| Formula | Symmetry | System | Method | Remark | Result |
|---|---|---|---|---|---|
| UBiTe (100) | P4/nmm | 4.3 Å film | PBEsol+D4 | - | work function 4.3 eV |
| VNbW2O10 | P4mm | neutral vanadium on the W site, 28-atom cell, from the pure elements | DFT-r2SCAN | doubtful | formation energy -1.6 eV |